Compound	Symmetry	System	Theory	Remark	Surface energy per unit area [J/m2]
Zr3Ti3SiAs2	P-62m	(10-10) surface, 17.9 Å film	HSE06	doubtful: it includes the strain energy of another functional's geometry	2.03